Computed values

triclinic SrCuO4 [#2]; DFT-PBEsol (remark: doubtful); CBM effective mass 1.33 m₀